First-principles data

amorphous Sc2O3, one triplet O2 molecule, at one cell's bottleneck, centred 1.96 Å from the nearest atom of the undisturbed glass, closest contact O to O 2.02 Å by r2SCAN+rVV10 (remark: not checked against measurements; a learned potential made the glass; bonds of the glass change; the search can miss sites where the gas takes an electron or reacts; for the intact gas, which may also react with the glass; the gas is partly an ion, which semilocal DFT favours; some of the gas's spin passes to the glass; a lower path may be missing) => activation energy of permeability (peak of the lowest-barrier path across the glass, gas-phase reference) 4.14 eV, migration barrier from the lowest-energy site to the highest saddle point on the most favorable path through the glass 2.82 eV, ΔE_ZPE for the barrier to permeation 0.06 eV